Nb2VPt [P42/mmc], spins alternating (001) planes by DFT-PBEsol → computed band gap 0.0 eV
InScC3N6 [Cm] by DFT-r2SCAN → onset of strong absorption (10 per μm) 3.312 eV, reflectance at 589 nm 18.72 %, refractive index at 589 nm 2.526, extinction coefficient at 589 nm 0.001, refractive index at 193 nm 1.995, extinction coefficient at 193 nm 0.998
famatinite-type Cu3AsSe4, [100], [001] shear strain component = +5.4% by DFT-HSE06 → computed band gap 0.0 eV; vs lab value: unstrained Cu3AsSe4 (I-42m): band gap = 0.88 eV (298 K)
GaCu2AgSe4 [I-42m] by r2SCAN+D3(BJ) (remark: doubtful: it includes the strain energy of another functional's geometry) → energy of formation -0.3 eV/atom
CdSnSSe [Pmmn], at the lattice parameters of SnGeSSe by DFT-PBEsol → bulk modulus 73 GPa
Pt6CrNb [P-6m2] by DFT-PBEsol → elastic Debye temperature 307.4 K
Mo5S6 [P-31c] by DFT-PBEsol (remark: doubtful) → energy of formation -0.6 eV/atom
Hg4BeTe5 [I-4] by DFT-r2SCAN → lattice constant a 10.06 Å, lattice constant c 6.397 Å, density 7.427 g/cm³, mean distance to the nearest neighbour 2.652 Å, shortest distance from Te to its first shell of neighbours 2.470 Å, longest distance from Te to its first shell of neighbours 2.834 Å